r²SCAN+rVV10 gives P63/mmc Ti2AlC(0001) on P63/mcm Hf5Al3N(0001) a work of separation of 4.06 J/m^2, a shortest interfacial contact distance of 2.71 Å and a ΔΦ (Ti2AlC relative to Hf5Al3N) of 0.259 eV.
r²SCAN+rVV10 gives cubic Li(110)/monoclinic Pt6Si5(001) a work of separation of 2.51 J/m^2, a shortest interfacial contact distance of 2.51 Å and a ΔΦ (Li relative to Pt6Si5) of -2.03 eV.
r²SCAN+rVV10 gives tetragonal MgTa2O6(100)/orthorhombic Ag3PS4(100) a work of separation of 0.449 J/m^2, a shortest interfacial contact distance of 2.38 Å and an interface dipole potential of 0.384 eV.
r²SCAN+rVV10 gives rhombohedral RbHoS2(10-14)/tetragonal ZrSiO4(110) a work of separation of 0.457 J/m^2, a shortest interfacial contact distance of 2.41 Å and an interface dipole potential of -0.907 eV.